Simulation summary

[hybrid DFT (HSE06)] Zn4PSeSCl in #7: cell volume per atom = 22.1 Å³/atom
[r2SCAN+rVV10] Sr2BeO3 in #64, (0 1 0)-oriented surface: E_vac − E_VBM = 3.17 eV